Computed values

LAK on r²SCAN geometries run on amorphous InGaZnO4 (cooled at 3 K/ps), O atom (bonded to 2 In, 1 Ga and 1 Zn; 3.87 Å from the defect) at interstitial H (charge -1; as a hydroxyl; nearest metals Zn at 2.3 Å, Ga at 2.3 Å, In at 2.5 Å, Ga at 2.8 Å and In at 2.8 Å) (remark: such values missed their lab check; a learned potential made the glass; it may ionize in a larger cell; metals trap two of the electrons, and in HSE06 such forms are almost never as stable as charge +1) finished: quadrupole coupling C_Q of ¹⁷O = -2.31 MHz